According to PBEsol, O at the Σ3(112)[1-10] symmetric tilt GB in fcc Cu (segregant areal density 1.6 nm^-2) (remark: the same calculation in r2SCAN missed its lab check) has an E_seg at the most stable site (reference: most stable site in bulk Cu, negative = bound) of -0.77 eV.